Simulation summary

compound	space group	case	functional	remark	result
ruthenium aluminide	Pm-3m, cubic	self-supporting film (orientation (111), thickness 0.78 nm), 9 atomic planes, both outermost planes Al, [1-21] transport at 300 K	PBEsol on rescaled r2SCAN geometries	not checked against measurements	width-normalised ballistic conductance for a chemical potential shift of -0.2 eV 7.51 G₀/nm; width-normalised ballistic conductance for a chemical potential shift of -0.1 eV 6.42 G₀/nm; width-normalised ballistic conductance for a chemical potential shift of +0.1 eV 5.44 G₀/nm; width-normalised ballistic conductance for a chemical potential shift of +0.2 eV 6.45 G₀/nm
NbAs	I41md	free-standing 0.59 nm thick (001) film, 4 atomic layers, unlike faces with the top one Nb-terminated, with 8.3 N atoms/nm² adsorbed in an ordered layer on the top face, 300 K, current along the less conductive in-plane <100> axis	r²SCAN	not checked against measurements	width-normalised ballistic conductance for a chemical potential shift of -0.2 eV 5.16 G₀/nm; width-normalised ballistic conductance for a chemical potential shift of -0.1 eV 5.95 G₀/nm; width-normalised ballistic conductance for a chemical potential shift of +0.1 eV 3.92 G₀/nm; width-normalised ballistic conductance for a chemical potential shift of +0.2 eV 3.33 G₀/nm
titanium nitride	Fm-3m, cubic	self-supporting film (orientation (100), thickness 1.48 nm), conduction along [001] at 300 K, 7 atomic planes thick	RPBE on rescaled r2SCAN geometries	not checked against measurements	width-normalised ballistic conductance for a chemical potential shift of -0.2 eV 19.2 G₀/nm; width-normalised ballistic conductance for a chemical potential shift of -0.1 eV 20.5 G₀/nm; width-normalised ballistic conductance for a chemical potential shift of +0.1 eV 23.3 G₀/nm; width-normalised ballistic conductance for a chemical potential shift of +0.2 eV 24.7 G₀/nm
molybdenum phosphide	P-6m2, hexagonal	self-supporting film (orientation (0001), thickness 1.11 nm), 7 atomic planes, both outermost planes Mo, [11-20] transport at 300 K	PBEsol on rescaled r2SCAN geometries	not checked against measurements	ballistic conductance per unit width G/W 9.73 G₀/nm; Sharvin conductance per unit cross section GSh/A 0.682 ×10¹⁵ S/m²; (G_bal/A)/(G_bal/A)_bulk 1.09; conductivity relative to bulk at the same constant relaxation time 0.564
copper dialuminide	I4/mcm, tetragonal	self-supporting film (orientation (101), thickness 3 nm), 48-atomic-layer slab, both surfaces Al-terminated, unrelaxed spacing of 0.34 Å to the subsurface Cu layer, T = 300 K, transport along [010]	PBEsol on rescaled r2SCAN geometries	not checked against measurements	ballistic conductance per unit width G/W 22.9 G₀/nm; Sharvin conductance per unit cross section GSh/A 0.590 ×10¹⁵ S/m²; (G_bal/A)/(G_bal/A)_bulk 0.618; conductivity relative to bulk at the same constant relaxation time 0.396
cobalt disilicide	Fm-3m, cubic	self-supporting film (orientation (110), thickness 3.01 nm), conduction along [001] at 300 K, 16 atomic planes thick	PBEsol on rescaled r2SCAN geometries	not checked against measurements	ballistic conductance per unit width G/W 22.1 G₀/nm; Sharvin conductance per unit cross section GSh/A 0.569 ×10¹⁵ S/m²; (G_bal/A)/(G_bal/A)_bulk 0.706; conductivity relative to bulk at the same constant relaxation time 0.483
ruthenium monosilicide	Pm-3m, cubic	self-supporting film (orientation (111), thickness 0.42 nm), 5 atomic planes, both outermost planes Si, [1-21] transport at 300 K	RPBE on rescaled r2SCAN geometries	not checked against measurements	width-normalised ballistic conductance for a chemical potential shift of -0.2 eV 3.89 G₀/nm; width-normalised ballistic conductance for a chemical potential shift of -0.1 eV 4.18 G₀/nm; width-normalised ballistic conductance for a chemical potential shift of +0.1 eV 5.20 G₀/nm; width-normalised ballistic conductance for a chemical potential shift of +0.2 eV 4.34 G₀/nm
ruthenium	P63/mmc, hexagonal	self-supporting film (orientation (0001), thickness 1.07 nm), 5 layers of atoms, upper face decorated with ordered nitrogen adatoms (7.9 nm⁻²), J ∥ [11-20], T = 300 K	PBEsol on rescaled r2SCAN geometries	not checked against measurements	width-normalised ballistic conductance for a chemical potential shift of -0.2 eV 16.4 G₀/nm; width-normalised ballistic conductance for a chemical potential shift of -0.1 eV 16.6 G₀/nm; width-normalised ballistic conductance for a chemical potential shift of +0.1 eV 16.8 G₀/nm; width-normalised ballistic conductance for a chemical potential shift of +0.2 eV 17.4 G₀/nm
Al3Sc	Pm-3m	free-standing 0.72 nm thick (110) film, 5 atomic layers, both faces Al-terminated, with 4.2 O atoms/nm² adsorbed in an ordered layer on the top face, 300 K, current along [1-10]	PBEsol on rescaled r2SCAN geometries	not checked against measurements	ballistic conductance per unit width G/W 2.68 G₀/nm; Sharvin conductance per unit cross section GSh/A 0.288 ×10¹⁵ S/m²; (G_bal/A)/(G_bal/A)_bulk 0.500; conductivity relative to bulk at the same constant relaxation time 0.210; G_bal/G_bal,clean along the same crystal direction 0.437
nickel monoaluminide	Pm-3m, cubic	self-supporting film (orientation (110), thickness 0.61 nm), 3 layers of atoms, upper face decorated with ordered fluorine adatoms (8.6 nm⁻²), J ∥ [001], T = 300 K	RPBE on rescaled r2SCAN geometries	not checked against measurements	ballistic conductance per unit width G/W 6.54 G₀/nm; Sharvin conductance per unit cross section GSh/A 0.819 ×10¹⁵ S/m²; (G_bal/A)/(G_bal/A)_bulk 0.848; conductivity relative to bulk at the same constant relaxation time 0.493; G_bal/G_bal,clean along the same crystal direction 0.708
IrAl	Pm-3m	free-standing 1.06 nm thick (110) film, 5 atomic layers, with 7.9 H atoms/nm² adsorbed in an ordered layer on the top face, 300 K, current along [001]	PBEsol + non-self-consistent spin-orbit coupling on rescaled r2SCAN geometries	not checked against measurements	width-normalised ballistic conductance for a chemical potential shift of -0.2 eV 9.50 G₀/nm; width-normalised ballistic conductance for a chemical potential shift of -0.1 eV 8.82 G₀/nm; width-normalised ballistic conductance for a chemical potential shift of +0.1 eV 8.12 G₀/nm; width-normalised ballistic conductance for a chemical potential shift of +0.2 eV 7.19 G₀/nm
molybdenum	Im-3m, cubic	self-supporting film (orientation (110), thickness 0.67 nm), 3 layers of atoms, upper face decorated with ordered fluorine adatoms (7.1 nm⁻²), J ∥ [001], T = 300 K	r²SCAN	not checked against measurements	width-normalised ballistic conductance for a chemical potential shift of -0.2 eV 10.6 G₀/nm; width-normalised ballistic conductance for a chemical potential shift of -0.1 eV 9.37 G₀/nm; width-normalised ballistic conductance for a chemical potential shift of +0.1 eV 9.16 G₀/nm; width-normalised ballistic conductance for a chemical potential shift of +0.2 eV 10.2 G₀/nm
silver	Fm-3m, cubic	self-supporting film (orientation (111), thickness 1.19 nm), conduction along [1-21] at 300 K, 5 atomic planes thick	PBEsol on rescaled r2SCAN geometries	not checked against measurements	width-normalised ballistic conductance for a chemical potential shift of -0.2 eV 13.1 G₀/nm; width-normalised ballistic conductance for a chemical potential shift of -0.1 eV 13.1 G₀/nm; width-normalised ballistic conductance for a chemical potential shift of +0.1 eV 13.2 G₀/nm; width-normalised ballistic conductance for a chemical potential shift of +0.2 eV 13.4 G₀/nm
iridium	Fm-3m, cubic	self-supporting film (orientation (110), thickness 1.77 nm), conduction along [001] at 300 K, 13 atomic planes thick	PBEsol on rescaled r2SCAN geometries	not checked against measurements	ballistic conductance per unit width G/W 27.8 G₀/nm; Sharvin conductance per unit cross section GSh/A 1.22 ×10¹⁵ S/m²; (G_bal/A)/(G_bal/A)_bulk 0.593; conductivity relative to bulk at the same constant relaxation time 0.353
Rh	Fm-3m	free-standing 0.66 nm thick (111) film, 3 atomic layers, with 8 Cl atoms/nm² adsorbed in an ordered layer on the top face, 300 K, current along [1-21]	RPBE on rescaled r2SCAN geometries	not checked against measurements; the adsorbed atoms are so close that they probably repel and overlap	ballistic conductance per unit width G/W 13.8 G₀/nm; Sharvin conductance per unit cross section GSh/A 1.60 ×10¹⁵ S/m²; (G_bal/A)/(G_bal/A)_bulk 0.711; conductivity relative to bulk at the same constant relaxation time 0.472; G_bal/G_bal,clean along the same crystal direction 0.810
niobium disilicide	P6222, hexagonal	self-supporting film (orientation (10-10), thickness 0.37 nm), [0001] transport at 300 K, 5-atomic-layer slab with two Si-terminated surfaces, each cleaved 0.66 Å above the underlying Si layer	r²SCAN	not checked against measurements	ballistic conductance per unit width G/W 1.78 G₀/nm; Sharvin conductance per unit cross section GSh/A 0.373 ×10¹⁵ S/m²; (G_bal/A)/(G_bal/A)_bulk 1.10; conductivity relative to bulk at the same constant relaxation time 1.04
copper	Fm-3m, cubic	self-supporting film (orientation (100), thickness 0.72 nm), 4 layers of atoms, upper face decorated with ordered fluorine adatoms (7.8 nm⁻²), J ∥ [001], T = 300 K	RPBE on rescaled r2SCAN geometries	not checked against measurements	width-normalised ballistic conductance for a chemical potential shift of -0.2 eV 6.93 G₀/nm; width-normalised ballistic conductance for a chemical potential shift of -0.1 eV 6.47 G₀/nm; width-normalised ballistic conductance for a chemical potential shift of +0.1 eV 5.02 G₀/nm; width-normalised ballistic conductance for a chemical potential shift of +0.2 eV 4.68 G₀/nm
Nb	Im-3m	free-standing 2.97 nm thick (111) film, 31 atomic layers, 300 K, current along [10-1]	r²SCAN	not checked against measurements; a slightly lower magnetic state may exist	ballistic conductance per unit width G/W 28.0 G₀/nm; Sharvin conductance per unit cross section GSh/A 0.730 ×10¹⁵ S/m²; (G_bal/A)/(G_bal/A)_bulk 0.395; conductivity relative to bulk at the same constant relaxation time 0.177
Au	Fm-3m	free-standing 3.1 nm thick (100) film, 15 atomic layers, 300 K, current along [011]	PBEsol + non-self-consistent spin-orbit coupling on rescaled r2SCAN geometries	not checked against measurements	width-normalised ballistic conductance for a chemical potential shift of -0.2 eV 33.8 G₀/nm; width-normalised ballistic conductance for a chemical potential shift of -0.1 eV 34.1 G₀/nm; width-normalised ballistic conductance for a chemical potential shift of +0.1 eV 35.5 G₀/nm; width-normalised ballistic conductance for a chemical potential shift of +0.2 eV 36.4 G₀/nm
iridium monosilicide	Pnma, orthorhombic	self-supporting film (orientation (100), thickness 0.83 nm), 9-atomic-layer slab, both surfaces Si-terminated, unrelaxed spacing of 1.00 Å to the subsurface Ir layer, T = 300 K, transport along [010]	RPBE on rescaled r2SCAN geometries	not checked against measurements	ballistic conductance per unit width G/W 6.03 G₀/nm; Sharvin conductance per unit cross section GSh/A 0.556 ×10¹⁵ S/m²; (G_bal/A)/(G_bal/A)_bulk 0.823; conductivity relative to bulk at the same constant relaxation time 0.580
Al	Fm-3m	free-standing 1.15 nm thick (111) film, 5 atomic layers, 300 K, current along [10-1]	r²SCAN	not checked against measurements	width-normalised ballistic conductance for a chemical potential shift of -0.2 eV 20.5 G₀/nm; width-normalised ballistic conductance for a chemical potential shift of -0.1 eV 21.0 G₀/nm; width-normalised ballistic conductance for a chemical potential shift of +0.1 eV 20.9 G₀/nm; width-normalised ballistic conductance for a chemical potential shift of +0.2 eV 20.9 G₀/nm
cobalt aluminide	Pm-3m, cubic	self-supporting film (orientation (111), thickness 0.73 nm), 9 atomic planes, both outermost planes Al, [10-1] transport at 300 K	RPBE on rescaled PBEsol geometries	not checked against measurements	ballistic conductance per unit width G/W 6.13 G₀/nm; Sharvin conductance per unit cross section GSh/A 0.637 ×10¹⁵ S/m²; (G_bal/A)/(G_bal/A)_bulk 1.52; conductivity relative to bulk at the same constant relaxation time 1.31
titanium monosilicide	Pnma, orthorhombic	self-supporting film (orientation (001), thickness 0.5 nm), [010] transport at 300 K, slab of 8 atomic layers, each face cut at a mixed Si–Ti layer 1.13 Å above the next such layer	PBEsol on rescaled r2SCAN geometries	not checked against measurements	width-normalised ballistic conductance for a chemical potential shift of -0.2 eV 4.20 G₀/nm; width-normalised ballistic conductance for a chemical potential shift of -0.1 eV 4.84 G₀/nm; width-normalised ballistic conductance for a chemical potential shift of +0.1 eV 4.94 G₀/nm; width-normalised ballistic conductance for a chemical potential shift of +0.2 eV 4.52 G₀/nm
NiSi	Pnma	free-standing 0.84 nm thick (001) film, 12 atomic layers, both faces Si-terminated and cut 0.59 Å above the next Ni layer, with 5.9 F atoms/nm² adsorbed in an ordered layer on the top face, 300 K, current along [010]	PBEsol on rescaled r2SCAN geometries	not checked against measurements	width-normalised ballistic conductance for a chemical potential shift of -0.2 eV 6.34 G₀/nm; width-normalised ballistic conductance for a chemical potential shift of -0.1 eV 6.30 G₀/nm; width-normalised ballistic conductance for a chemical potential shift of +0.1 eV 6.09 G₀/nm; width-normalised ballistic conductance for a chemical potential shift of +0.2 eV 6.47 G₀/nm
molybdenum disilicide	I4/mmm, tetragonal	self-supporting film (orientation (110), thickness 0.23 nm), 1 atom thick, at 300 K, current in the [1-10] direction	RPBE on rescaled r2SCAN geometries	not checked against measurements	width-normalised ballistic conductance for a chemical potential shift of -0.2 eV 4.43 G₀/nm; width-normalised ballistic conductance for a chemical potential shift of -0.1 eV 4.83 G₀/nm; width-normalised ballistic conductance for a chemical potential shift of +0.1 eV 5.31 G₀/nm; width-normalised ballistic conductance for a chemical potential shift of +0.2 eV 5.11 G₀/nm
tungsten	Im-3m, cubic	self-supporting film (orientation (110), thickness 2.24 nm), conduction along [001] at 300 K, 10 atomic planes thick	RPBE on rescaled r2SCAN geometries	not checked against measurements	ballistic conductance per unit width G/W 29.7 G₀/nm; Sharvin conductance per unit cross section GSh/A 1.02 ×10¹⁵ S/m²; (G_bal/A)/(G_bal/A)_bulk 1.13; conductivity relative to bulk at the same constant relaxation time 0.976
osmium	P63/mmc, hexagonal	self-supporting film (orientation (0001), thickness 1.73 nm), conduction along [11-20] at 300 K, 8 atomic planes thick	PBEsol + non-self-consistent spin-orbit coupling on rescaled r2SCAN geometries	not checked against measurements	ballistic conductance per unit width G/W 28.6 G₀/nm; Sharvin conductance per unit cross section GSh/A 1.29 ×10¹⁵ S/m²; (G_bal/A)/(G_bal/A)_bulk 1.14; conductivity relative to bulk at the same constant relaxation time 1.01
titanium trialuminide	I4/mmm, tetragonal	self-supporting film (orientation (101), thickness 0.44 nm), D022 structure, 5 atomic layers, both faces Al-terminated and cut 0.87 Å above the next Al layer, 300 K, current along [010]	r²SCAN	not checked against measurements; magnetic here, unlike the bulk, perhaps spuriously; functionals differ widely on its moments	ballistic conductance per unit width G/W 2.58 G₀/nm; Sharvin conductance per unit cross section GSh/A 0.457 ×10¹⁵ S/m²; (G_bal/A)/(G_bal/A)_bulk 0.830; conductivity relative to bulk at the same constant relaxation time 0.785; majority-spin fraction of the ballistic conductance 53 %
titanium aluminide	P4/mmm, tetragonal	self-supporting film (orientation (001), thickness 3.05 nm), indices of the four-atom cell, 15 atomic layers, both faces Al-terminated, 300 K, current along [1-10]	PBEsol on rescaled r2SCAN geometries	not checked against measurements	width-normalised ballistic conductance for a chemical potential shift of -0.2 eV 31.1 G₀/nm; width-normalised ballistic conductance for a chemical potential shift of -0.1 eV 31.5 G₀/nm; width-normalised ballistic conductance for a chemical potential shift of +0.1 eV 26.2 G₀/nm; width-normalised ballistic conductance for a chemical potential shift of +0.2 eV 24.0 G₀/nm
titanium disilicide	Fddd, orthorhombic	self-supporting film (orientation (001), thickness 0.64 nm), lattice parameters ordered a < b < c, thickness 3 atomic layers, top face covered with an ordered layer of adsorbed hydrogen at 5.1 atoms/nm², [1-10] transport at 300 K	PBEsol on rescaled r2SCAN geometries	not checked against measurements	width-normalised ballistic conductance for a chemical potential shift of -0.2 eV 3.85 G₀/nm; width-normalised ballistic conductance for a chemical potential shift of -0.1 eV 3.26 G₀/nm; width-normalised ballistic conductance for a chemical potential shift of +0.1 eV 3.41 G₀/nm; width-normalised ballistic conductance for a chemical potential shift of +0.2 eV 4.57 G₀/nm
PtAl intermetallic	P213, cubic	self-supporting film (orientation (110), thickness 0.69 nm), 12 atomic planes, both surfaces ending in Al 0.65 Å above the adjacent Al/Pt plane as cut, [001] transport direction, at 300 K	RPBE on rescaled r2SCAN geometries	not checked against measurements	ballistic conductance per unit width G/W 5.38 G₀/nm; Sharvin conductance per unit cross section GSh/A 0.597 ×10¹⁵ S/m²; (G_bal/A)/(G_bal/A)_bulk 2.57; conductivity relative to bulk at the same constant relaxation time 1.95
NiSi2	Fm-3m	free-standing 0.62 nm thick (111) film, 6 atomic layers, both faces Si-terminated and cut 0.78 Å above the next Ni layer, with 8 O atoms/nm² adsorbed in an ordered layer on the top face, 300 K, current along [10-1]	r²SCAN	not checked against measurements	ballistic conductance per unit width G/W 3.34 G₀/nm; Sharvin conductance per unit cross section GSh/A 0.416 ×10¹⁵ S/m²; (G_bal/A)/(G_bal/A)_bulk 0.755; conductivity relative to bulk at the same constant relaxation time 0.743